First-principles data

amorphous In-Zn-O with In:Zn = 5:1, O atom (bonded to 3 In and 1 Zn at 2.08 to 2.35 Å), defect-free, melt-quenched sample 2 by r2SCAN meta-GGA (remark: such values missed their lab check; a learned potential made the glass; the sign means little, as η is near 1) → quadrupole coupling C_Q of ¹⁷O 2.23 MHz, field-gradient asymmetry η 0.99
InGaZnO₄ (amorphous), O atom (bonded to 1 In and 2 Ga; 2.61 Å from the defect) at an O vacancy holding one H (charge -1; as H on metal; the missing O was bonded to 2 In and 1 Ga; nearest metals In at 1.9 Å, In at 2.5 Å, Ga at 3.1 Å, Ga at 3.7 Å and Ga at 3.8 Å) by LAK on r2SCAN geometries (remark: such values missed their lab check; a learned potential made the glass; it may ionize in a larger cell; metals trap two of the electrons, and in HSE06 such forms are almost never as stable as charge +1) → quadrupole coupling C_Q of ¹⁷O 6.53 MHz
a-In–Ga–Zn–O with cation ratio In:Ga:Zn = 1:2:1, O atom (bonded to 3 Ga; 2.95 Å from the defect) at an O vacancy (charge +2; the missing O was bonded to 2 Ga and 1 Zn; nearest metals Zn at 2.1 Å, Ga at 2.7 Å, Ga at 2.9 Å, Ga at 3.3 Å and Ga at 3.3 Å) by LAK on r2SCAN geometries (remark: such values missed their lab check; a learned potential made the glass; includes a lasting rearrangement of the glass) → quadrupole coupling C_Q of ¹⁷O 5.44 MHz
a-In–Ga–Zn–O with cation ratio In:Ga:Zn = 5:1:3, O atom (bonded to 1 In and 3 Zn; 3.72 Å from the defect) at an O vacancy (charge +2; the missing O was bonded to 2 In, 1 Ga and 1 Zn; nearest metals In at 2.3 Å, In at 2.3 Å, Zn at 2.5 Å, Ga at 2.9 Å and In at 3.3 Å) by r2SCAN meta-GGA (remark: such values missed their lab check; a learned potential made the glass; the structure isn't a minimum in HSE06; includes a lasting rearrangement of the glass) → quadrupole coupling C_Q of ¹⁷O 3.01 MHz, field-gradient asymmetry η 0.45
a-In–Ga–Zn–O with cation ratio In:Ga:Zn = 1:3:2, O atom (bonded to 1 Ga and 2 Zn at 1.82 to 1.97 Å), defect-free, melt-quenched sample 7 by r2SCAN with semicore states (remark: such values missed their lab check; a learned potential made the glass) → quadrupole coupling C_Q of ¹⁷O 4.67 MHz
amorphous In-Ga-O with In:Ga = 3:1, O atom (bonded to 4 In; 3.21 Å from the defect) at an O vacancy (charge +2; the missing O was bonded to 4 In; nearest metals In at 2.4 Å, In at 2.5 Å, In at 2.6 Å, In at 3.1 Å and In at 3.2 Å) by LAK on r2SCAN geometries (remark: such values missed their lab check; a learned potential made the glass; includes a lasting rearrangement of the glass) → quadrupole coupling C_Q of ¹⁷O 3.38 MHz
amorphous In-Ga-Zn oxide (In:Ga:Zn = 2:1:1), O atom (neighbours Ga at 1.89 Å (which has 4 O), In at 2.14 Å (5 O), In at 2.15 Å (5 O); 2.33 Å from the defect) at an O vacancy holding one H (charge -1; as H on metal; the missing O was bonded to 1 In, 1 Ga and 1 Zn; nearest metals In at 2.2 Å, In at 2.6 Å, Ga at 3.3 Å, Zn at 3.6 Å and Ga at 3.8 Å) by HSE06 on r2SCAN geometries (remark: such values missed their lab check; a learned potential made the glass; it may ionize in a larger cell; metals trap two of the electrons, and in HSE06 such forms are almost never as stable as charge +1; includes a lasting rearrangement of the glass) → quadrupole coupling C_Q of ¹⁷O 6.15 MHz, field-gradient asymmetry η 0.43
amorphous In-Ga-Zn oxide (In:Ga:Zn = 1:1:2), O atom (bonded to 1 Ga and 2 Zn; to 1 In, 1 Ga and 2 Zn without the defect; 2.70 Å from the defect) at an O vacancy holding two H (charge 0; as two H on metals; the missing O was bonded to 3 In and 1 Zn; nearest metals In at 2.1 Å, Zn at 2.3 Å, In at 2.5 Å, In at 2.6 Å and Zn at 3.4 Å) by HSE06 on r2SCAN geometries (remark: such values missed their lab check; a learned potential made the glass; includes a lasting rearrangement of the glass) → quadrupole coupling C_Q of ¹⁷O 5.83 MHz